La3Zn3Al8 (Immm) by DFT (r2SCAN) -> colour CIELAB (L*) 83, colour CIELAB (a*) 1, colour CIELAB (b*) -2, colour CIELAB (C*) 2
Ca3Ni2Zn3 (Pnma) by DFT (r2SCAN) -> mean Bader charge (Ca) 1.32 e, mean Bader charge (Ni) -0.99 e, mean Bader charge (Zn) -0.66 e
WCoRu (Ima2) by DFT (r2SCAN) -> net magnetic moment 0.17 μB/atom
C3H10N2TeZn (Pbcm) by r2SCAN+rVV10 -> mean Bader charge (N) -1.15 e, mean Bader charge (H) 0.17 e, mean Bader charge (Zn) 0.82 e, mean Bader charge (C) 0.22 e, mean Bader charge (Te) -0.86 e
Zr2V3Al (R-3m) by DFT (r2SCAN) -> field gradient Vzz (Zr) -5.63 ×10²¹ V/m², field gradient's asymmetry (Zr) 0.42, quadrupole coupling size (Zr) 23.9 MHz, highest NQR line (Zr) 6.95 MHz, field gradient Vzz (V) 1.30 ×10²¹ V/m², field gradient's asymmetry (V) 0.24
orthorhombic Sc4CS (#74) by DFT (r2SCAN) -> field gradient Vzz (C) -0.33 ×10²¹ V/m², field gradient's asymmetry (C) 0.50, field gradient Vzz (S) -1.78 ×10²¹ V/m², field gradient's asymmetry (S) 0.37, quadrupole coupling size (S) 2.99 MHz, highest NQR line (S) 1.53 MHz
monoclinic Sn2Ti2ZnO7 (#15) by r2SCAN+rVV10 shifted to the HSE06 gap -> refractive index at 589 nm (at 53° from c) 2.09, refractive index at 589 nm (at 31° from a) 2.18, refractive index at 589 nm (along b) 2.22
monoclinic RhLa4PTe2 (#10) by r2SCAN+rVV10 -> states at the Fermi level per eV per atom of its element (La 5d) 1.18, states at the Fermi level per eV per atom of its element (La 4f) 0.10, states at the Fermi level per eV per atom of its element (Rh 4d) 0.34, states at the Fermi level per eV per atom of its element (P 3p) 0.12, states at the Fermi level per eV per atom of its element (Te 5s) 0.009, states at the Fermi level per eV per atom of its element (Te 5p) 0.073
triclinic Mn2NbV3P6O24 (#1) by r2SCAN+U -> distance to the next valence band of its spin 0.01 eV
rhombohedral C12H24INaO6 (#148) by r2SCAN+rVV10 -> formation energy -0.39 eV/atom
AlOF (Pnma) by DFT (r2SCAN) -> bulk modulus 104 GPa
monoclinic BeNaKCl4 (#11) by r2SCAN+rVV10 -> mean electron effective mass 0.44 m_e
MnNp2Cl8 (C2/m) by r2SCAN+U+rVV10 -> electrons per atom (filled shells, Mn 3d) 5.2, band centre from the valence band top (filled shells, Mn 3d) -4.18 eV, electrons per atom (filled shells, Np 6d) 1.7, electrons per atom (filled shells, Np 5f) 4.2, band centre from the valence band top (filled shells, Np 5f) -0.32 eV, electrons per atom (filled shells, Cl 3p) 5.4
monoclinic RhNi3As8 (#10) by DFT (r2SCAN) -> bulk modulus 129 GPa
tetragonal GaAu2MgSr (#119) by DFT (r2SCAN) -> states at the Fermi level per eV per atom of its element (Sr 4d) 0.69, states at the Fermi level per eV per atom of its element (Au 5d) 0.083, states at the Fermi level per eV per atom of its element (Ga 4s) 0.070, states at the Fermi level per eV per atom of its element (Ga 4p) 0.76
tetragonal RhFeTa2 (#123) by DFT (r2SCAN) -> unscreened plasma energy of free electrons 4.27 eV, least unscreened plasma energy over polarisations 2.59 eV, lowest plasmon 9.90 eV, plasmonic quality −ε1/ε2 at 633 nm 0.01, sunlight absorbed by an opaque piece 38 %, daylight through a 10 nm film 22 %
tetragonal GaNi9Fe2 (#123) by DFT (r2SCAN) -> shear modulus 103 GPa, Young's modulus 266 GPa, Poisson ratio 0.29, density 8.99 g/cm³, hydrostatic bulk modulus 208 GPa, universal anisotropy index 0.86
monoclinic C3H7N9O (#14) by r2SCAN+rVV10 -> nearest neighbours (H–N) 1.03 Å, nearest neighbours (C–N) 1.29 Å, nearest neighbours (N–N) 1.31 Å, nearest neighbours (C–O) 1.37 Å
orthorhombic HgTmFrSe3 (#63) by r2SCAN+rVV10 -> mean electron effective mass 0.26 m_e
monoclinic TbNdBr5 (#11) by r2SCAN+rVV10 -> mean electron effective mass 1.80 m_e
thortveitite (Sc2Si2O7) by DFT (r2SCAN) -> mean Bader charge (Sc) 2.17 e, mean Bader charge (Si) 3.34 e, mean Bader charge (O) -1.57 e
CuGaSeS (I212121) by DFT (r2SCAN) -> energy above hull 8 meV/atom, cohesive energy 3.69 eV/atom, density 5.04 g/cm³
layered perovskite Ti2Pr2O7 by DFT (r2SCAN) (remark: 4f levels left out) -> energy above hull 0.0 meV/atom, density 5.87 g/cm³
monoclinic PuAgF5 (#15) by DFT (r2SCAN) -> mean electron effective mass 23.00 m_e
tetragonal NbFr2At6 (#139) by r2SCAN+rVV10 -> mean Bader basin volume (Fr) 44.1 Å³, mean Bader basin volume (Nb) 16.6 Å³, mean Bader basin volume (At) 51.6 Å³
tetragonal SnRh6Ta (#123) by DFT (r2SCAN) -> absorption of a small sphere in water (400 to 700 nm) 8.8 μm²/μm³, absorption of a small sphere in water (700 to 1350 nm) 3.3 μm²/μm³
orthorhombic ZnRh4B3 (#47) by DFT (r2SCAN) -> calculated band gap 0.00 eV
Cs2Pm2PaSe6 (C2/m) by r2SCAN+rVV10 -> mean electron effective mass 1.40 m_e
orthorhombic SnAuNi2 (#59) by DFT (r2SCAN) -> wavelength (dip in reflectance) 480 nm, reflectance (dip in reflectance) 41 %
rhombohedral Pt3Ba (#166) by DFT (r2SCAN) -> states at Fermi level with spin-orbit coupling 0.51 per eV per atom
C2H7N (P21/c) by r2SCAN+rVV10 -> mean Bader charge (C) 0.17 e, mean Bader charge (H) 0.11 e, mean Bader charge (N) -1.14 e
rhombohedral As8Te3 (#166) by r2SCAN+rVV10 -> nearest neighbours (As–As) 2.56 Å, nearest neighbours (As–Te) 2.78 Å